Simulation summary

crystal	symmetry	system	method	remark	result
zinc-blende BAs	-	B-vacancy-assisted migration of B-site Zn, q = -4	RPA+ on HSE06's orbitals	The guest and the vacancy have formal charges of one sign, so they may repel, and be kept together only by the definition; In r2SCAN a form with the empty site further from the guest, or the host further rearranged, lies up to 0.2 eV below the lowest compact form; The r2SCAN search in 216 sites also met a path whose top is at only about 3.1 eV; this method missed its lab check	migration energy for three-dimensional diffusion 3.92 eV
Ti2Ga0.75Ge0.25C	P63/mmc	statistically disordered mixed crystal	DFT (r2SCAN)	-	average Ti–Ga bond length 2.80 Å; average Ti–Ge bond length 2.79 Å; ⟨dNN(Ga–Ga)⟩ 3.06 Å; average Ga–Ge bond length 3.09 Å; ⟨dNN(Ge–Ge)⟩ 3.15 Å
AsO2	Pnma	(100) slab, outermost layer O (out of 3 O), subsurface As, 2 O (out of 3 O) and As, from the bulk band edges	hybrid DFT (HSE06)	-	electron affinity (EA) 4.55 eV
D019 PtCo3	-	(0001) slab, outermost layer PtCo3, subsurface PtCo3	DFT (r2SCAN)	-	local moment on the cobalt atoms nearest the surface 2.11 μB; local moment on the platinum atoms nearest the surface 0.38 μB
epsilon-InAu3	-	(100) slab, outermost layer InAu3, subsurface InAu3	DFT (r2SCAN)	-	isotropic surface stress f (tensile positive) 3.7 N/m
IrTi2	I4/mmm	(001) slab, outermost layer Ti, subsurface Ir	DFT (r2SCAN)	-	work function 4.28 eV
Ag2HgSiS4	Pmn21	Hg on Ag's site	r2SCAN with HSE06 band edges	-	(+/0) defect level above the top of the valence band 1.64 eV; (+/0) defect level below the bottom of the conduction band 0.02 eV; (0/−) defect level above the top of the valence band 1.65 eV; (0/−) defect level below the bottom of the conduction band 0.01 eV
defect chalcopyrite Ga2ZnS4	-	(110) slab, outermost layer half a plane of GaS2, subsurface ZnGaS2, from the bulk band edges	hybrid DFT (HSE06)	-	IP 7.45 eV
C6H8CdI2N4	C2/c	(100) slab, outermost layer H, subsurface C	r2SCAN+rVV10	-	computed electronic band gap of the surface 3.80 eV
Ga2CaO4	P21/c	Ca_Ga, at (0.3, 0.1, 0.89), Wyckoff 4e, for the growth condition that minimizes the defect's E_f	r2SCAN with HSE06 band edges	further charges may be stable	formation energy with the Fermi level at midgap 2.13 eV
SrIrSi	P4/nmm	-	r2SCAN+rVV10	-	formation energy from the elements -0.80 eV per atom
MgTi2O10P2	P21/c	V_Ti, at the defect's most favorable μ limit	r2SCAN with HSE06 band edges	-	formation energy (charge +4, Fermi level at VBM) 3.18 eV; formation energy (charge +3, Fermi level at VBM) 2.88 eV; formation energy (charge +1, Fermi level at VBM) 4.88 eV; formation energy (charge -1, Fermi level at VBM) 9.10 eV; formation energy (charge -2, Fermi level at VBM) 11.62 eV; formation energy (charge -3, Fermi level at VBM) 14.84 eV
Ta3In2Cl9	C2/m	Se_Cl, Wyckoff position 4g (0, 0.27, 0), chemical potential limit giving the lowest defect formation energy	r2SCAN+rVV10 with HSE06 band edges	further charges may be stable	formation energy with the Fermi level at midgap -0.14 eV
BaMg2PtAg	I4mm	(101) surface, ending in half a plane of Ba over Mg	DFT (r2SCAN)	-	work function 2.33 eV
GeSiS4	I-4	V_Si^0, Si-rich growth conditions	DFT (r2SCAN)	-	ΔEf 4.44 eV
Hf3GeO8	P-43m	(100) surface, ending in 2 O over HfGe, from the bulk band edges	hybrid DFT (HSE06)	-	IP 8.72 eV
thortveitite-type In2Si2O7	-	In_Si	r2SCAN with HSE06 band edges	-	unpaired-electron count n_unp at a net charge of +1 0.00; unpaired-electron count n_unp at a net charge of 0 1; unpaired-electron count n_unp at a net charge of -1 0.00
PbFCl-type NdOCl	-	Cl_O	r2SCAN with HSE06 band edges	further charges may be stable	zero-phonon line for hole capture in charge state 0 5.47 eV; Franck–Condon shift for hole capture at charge 0 0.71 eV; average vibrational quantum for hole capture by a center of charge 0 33 meV; lower bound to the Huang-Rhys S factor for hole capture at a centre in charge state 0 21.7; ΔEb (classical, nonradiative hole capture, q = 0) 7.98 eV; emission peak energy for radiative hole capture in charge state 0 4.76 eV
m-HfO2	-	W_Hf–Sr_Hf	hybrid DFT (HSE06)	shallow levels aren't counted	most negative stable charge state -3 e
AgIn0.9Al0.1Te2	I-42d	random alloy	hybrid DFT (HSE06)	-	computed band-gap energy 1.08 eV
IrSr2N2	I4/mmm	(001) slab, outermost layer SrN, subsurface Ir	DFT (r2SCAN)	-	work function 1.57 eV
Th3In5	Cmcm	(110) surface, ending in In over Th	DFT (r2SCAN)	-	specific surface energy 1.11 J m⁻²
Al2SrSb2O7	R32	Te_Sb	r2SCAN with HSE06 band edges	-	(2−/3−) defect level above the top of the valence band 4.19 eV; (2−/3−) defect level below the bottom of the conduction band 0.18 eV
K2NiF4-type SnSr2O4	I4/mmm	(001) slab, outermost layer O, subsurface Sr	DFT (r2SCAN)	-	specific surface energy 0.88 J m⁻²
Ti5NaSe8	C2/m	(100) slab, outermost layer Se, subsurface Ti	DFT (r2SCAN)	-	work function 4.66 eV
Co2EuAs2	I4/mmm	Cu in dilute solid solution	DFT (r2SCAN)	it replaces Co; with a chemical potential of -0.12 eV for the replaced atom	solution enthalpy referenced to the pure solute element 0.18 eV
Be4NiTi	F-43m	-	DFT (r2SCAN)	-	formation energy from the elements -0.26 eV per atom
CuZn3O9P2	C2/m	(11-1) slab, outermost layer O, subsurface O (out of ZnO), Zn (out of ZnO) and P	DFT (r2SCAN)	-	computed electronic band gap of the surface 0.98 eV
K3Au3Sb2	R-3m	interstitial K	r2SCAN+rVV10 with HSE06 band edges	-	(+/0) defect level above the top of the valence band 1.38 eV; (+/0) defect level below the bottom of the conduction band 0.01 eV
Ni2Ag2AsO6	C2/m	(13-1) slab, outermost layer O, subsurface 2 O	DFT (r2SCAN)	-	O surface-atom displacement along the outward normal, referenced to the slab center -0.12 Å
Sr3SnAs4	Pnma	As vacancy, site 4c at 0.18 0.25 0.79, in the growth that favours it most	r2SCAN+rVV10 with HSE06 band edges	further charges may be stable	formation energy (charge +1, Fermi level at VBM) 0.34 eV; formation energy (charge -1, Fermi level at VBM) 2.30 eV
HgZn3S4	Pmn21	(100) surface, ending in HgZnS2 over S and, on the other side, ending in S over 2 Zn	DFT (r2SCAN)	-	mean surface excess energy per unit area 0.41 J m⁻²; mean direction-averaged surface stress (tensile positive) 0.1 N/m